Computed values

At the r2SCAN+rVV10 on rescaled r2SCAN geometries level, a Cl interstitial (Cl(i)) in cubic copper [Fm-3m, no. 225] (Cl2 partial pressure of 1 bar, provided no compound precipitates) (remark: not checked against measurements; the small cell strains the interstitial, raising its energy) shows a log₁₀ solubility of Cl (Cl/host atomic ratio) at 100 °C of -60.7, a log₁₀ solubility of Cl (Cl/host atomic ratio) at 400 °C of -35.7 and a log₁₀ solubility of Cl (Cl/host atomic ratio) at 800 °C of -24.1.

At the RPBE on rescaled r2SCAN geometries level, a Cl interstitial (Cl(i)) in cubic IrAl [Pm-3m, no. 221] (Cl2 partial pressure of 1 bar, provided no compound precipitates) (remark: not checked against measurements; the real crystal is probably full of vacancies, unlike this ideal one; the small cell strains the interstitial, raising its energy) shows a log₁₀ solubility of Cl (Cl/host atomic ratio) at 100 °C of -112.5, a log₁₀ solubility of Cl (Cl/host atomic ratio) at 400 °C of -64.3 and a log₁₀ solubility of Cl (Cl/host atomic ratio) at 800 °C of -41.9.